monoclinic SSn₃Te₇Zr (No. 6)
functional: rev-vdW-DF2
enthalpy of formation: -0.34 eV/atom

rhombohedral Al₆Hf₃ScZn₂ (No. 160)
functional: MS0
remark: doubtful: it includes the strain energy of another functional's geometry
enthalpy of formation: -0.45 eV/atom

cubic Ru₄Sn₄Sr₃ (No. 217)
functional: r2SCAN
enthalpy of formation: -0.38 eV/atom

tetragonal CsIn₃K (No. 139)
functional: LDA+SOC
enthalpy of formation: -0.20 eV/atom

monoclinic Cd₂Hg₈S₅Se₅ (No. 8)
functional: HSE06
enthalpy of formation: -0.37 eV/atom

Ag2RhBr6 (P-31m), sheet, 1 layer
functional: mBEEF
remark: doubtful: it includes the strain energy of another functional's geometry
enthalpy of formation: -0.48 eV/atom

rhombohedral As₂Ga₃InN₂ (No. 160)
functional: r2SCAN
enthalpy of formation: -0.04 eV/atom

monoclinic HfN₄Nb₂Zr (No. 12)
functional: r2SCAN+D3(BJ)+SOC
remark: doubtful: it includes the strain energy of another functional's geometry
enthalpy of formation: -1.62 eV/atom

Ti5NbCo6 (Immm)
functional: PBEsol
enthalpy of formation: -0.37 eV/atom

trigonal BiCsI₆Sn (No. 163)
functional: PBEsol
enthalpy of formation: -0.92 eV/atom

HgGeTe (P3m1)
functional: rVV10
enthalpy of formation: -0.03 eV/atom

monoclinic Bi₂Cd₈CsP₄Rb (No. 12)
functional: PET-OMAD-S (machine-learned potential)
enthalpy of formation: -0.14 eV/atom

trigonal Bi₂Hf₃P₂Ti (No. 156)
functional: PET-OMAD-S (machine-learned potential)
enthalpy of formation: -0.87 eV/atom

HfTiS4 (C2/m)
functional: LDA
remark: doubtful: it includes the strain energy of another functional's geometry
enthalpy of formation: -1.56 eV/atom

orthorhombic Co₂Pt₇ (No. 69)
functional: SOGGA
remark: doubtful: it includes the strain energy of another functional's geometry
enthalpy of formation: -0.05 eV/atom

Fe3Pt5Ni2 (P2/m)
functional: BEEF-vdW
enthalpy of formation: -0.20 eV/atom

orthorhombic Ba₂O₅W (No. 62)
functional: PBEsol
enthalpy of formation: -2.79 eV/atom

trigonal Ca₂MgO₃ (No. 164)
functional: LDA
remark: doubtful: it includes the strain energy of another functional's geometry
enthalpy of formation: -3.30 eV/atom

21R-CSi
functional: PBEsol+D3(BJ)
enthalpy of formation: -0.32 eV/atom
experiment: CSi (phase not stated): formation enthalpy -15 kcal/mol (298 K)

tetragonal BaSn₃ (No. 139)
functional: r2SCAN
enthalpy of formation: -0.47 eV/atom
experiment: BaSn3 (P63/mmc): formation enthalpy -194.6 kJ/mol, or -0.5042 eV/atom

tetragonal AgAuCl₆Cs₂ (No. 139)
functional: OFR2
remark: doubtful: it includes the strain energy of another functional's geometry
enthalpy of formation: -1.22 eV/atom

triclinic AuBr₃I₂K₂ (No. 1)
functional: vdW-DF-cx
remark: doubtful: it includes the strain energy of another functional's geometry
enthalpy of formation: -1.21 eV/atom

As2Sb2Te2Se (P21/m)
functional: HSE06
remark: doubtful: it includes the strain energy of another functional's geometry
enthalpy of formation: 0.00 eV/atom

tetragonal FeNiTi₄ (No. 123)
functional: PET-OMat-S (machine-learned potential)
enthalpy of formation: -0.28 eV/atom

monoclinic Ge₃Se₄Sn₃Te₂ (No. 8)
functional: rev-vdW-DF2
remark: doubtful: it includes the strain energy of another functional's geometry
enthalpy of formation: -0.29 eV/atom

hexagonal Sc₆Te₂Zn (No. 189)
functional: PBEsol
enthalpy of formation: -0.68 eV/atom

monoclinic AsCaZn (No. 12)
functional: r2SCAN+rVV10
enthalpy of formation: -0.89 eV/atom

monoclinic AsSb₅Y₆ (No. 12)
functional: HSE06
remark: doubtful: it includes the strain energy of another functional's geometry
enthalpy of formation: -1.46 eV/atom

rhombohedral IrNi₃Zr₂ (No. 166)
functional: r2SCAN+rVV10
remark: doubtful: it includes the strain energy of another functional's geometry
enthalpy of formation: -0.57 eV/atom

YPdGa (Pnma)
functional: r2SCAN+SOC
remark: doubtful: it includes the strain energy of another functional's geometry
enthalpy of formation: -0.96 eV/atom

orthorhombic CuSn₂ (No. 62)
functional: r2SCAN+SOC
enthalpy of formation: 0.12 eV/atom

La3Cu2 (I4/mmm)
functional: PBEsol
enthalpy of formation: -0.06 eV/atom